cubic AlNi (Pm-3m, #221), Ta substitutional on Al (Ta(Al)) by RPBE (remark: not checked against measurements) -> formation energy above that of the most favorable Ta site, at the Ni-rich extreme where the formation energy of a native defect falls to zero 0.00 eV, formation energy above that of the most favorable Ta site, at the Al-rich extreme where the formation energy of a native defect falls to zero 0.00 eV, defect formation energy relative to the lowest-energy Ta site, with chemical potentials halfway between their extremes 0.00 eV